r2SCAN+rVV10 run on F2 adsorbed on α-cristobalite SiO2(101) with 2.4 OSiMe3 and 2.4 OH per nm², coverage 0.61 per nm², intact (remark: one of several forms of this termination; at best metastable, as a reacted form is lower in r2SCAN+rVV10) finished: substrate deformation energy E_def,sub = 0.02 eV, E(adsorbate in adsorbed geometry) − E(relaxed free adsorbate) = 0.02 eV, adsorbate-slab interaction energy, excluding deformation energies = -0.30 eV, non-local dispersion part of the adsorption energy = -0.13 eV, zero-point vibrational energy difference upon adsorption = 0.01 eV, highest harmonic vibrational frequency of the adsorbate = 817 cm-1
r2SCAN+rVV10 run on nitrogen adatom on silicon (110) whose top-layer atoms each carry one hydrogen atom, areal density of adsorbates: 0.80 nm⁻² (remark: at best metastable, as a reacted form is lower in r2SCAN+rVV10; a bond of the surface opens) finished: substrate deformation energy E_def,sub = 1.61 eV, adsorbate-slab interaction energy, excluding deformation energies = -5.62 eV, non-local dispersion part of the adsorption energy = -0.07 eV, zero-point vibrational energy difference upon adsorption = 0.10 eV, highest harmonic vibrational frequency of the adsorbate = 1097 cm-1
r2SCAN+rVV10 run on 1,3-dimethylimidazol-2-ylidene adsorbed on amorphous Al2O3 with 7.2 OH per nm², adsorbed without dissociation, 0.90/nm² (remark: one small patch, and a learned potential made the glass; the surface is metastable, as it has a lower form) finished: substrate deformation energy E_def,sub = 1.07 eV, E(adsorbate in adsorbed geometry) − E(relaxed free adsorbate) = 0.11 eV, adsorbate-slab interaction energy, excluding deformation energies = -3.09 eV, non-local dispersion part of the adsorption energy = -0.39 eV
r2SCAN+rVV10 run on NMe3 adsorbed on fluorinated monoclinic HfO2(-111), with 18.3 F per nm², coverage 0.76 per nm², intact (remark: the surface is metastable, as it has a lower form; a bond of the surface opens) finished: substrate deformation energy E_def,sub = 1.35 eV, E(adsorbate in adsorbed geometry) − E(relaxed free adsorbate) = 0.13 eV, adsorbate-slab interaction energy, excluding deformation energies = -2.65 eV, non-local dispersion part of the adsorption energy = -0.48 eV